{"compound": "Hf(HBr)(NH)Br3 adsorbed on Hf/N-terminated HfN(100)", "method": "rev-vdW-DF2", "remark": "the program warned about an electronic state", "r(Hf–N) within the adsorbate [angstrom]": 1.99, "r(N–H) within the adsorbate [angstrom]": 1.02}